Simulation summary

| Crystal | Symmetry | Theory | Remark | Mixing energy relative to Sn₃Si₄C₃ and Sn₃Ge₄C₃ in the Cm structure [meV/atom] |
|---|---|---|---|---|
| Sn₃Si₂Ge₂C₃ | Cm, No. 8 | SG4 | doubtful | 21.53 |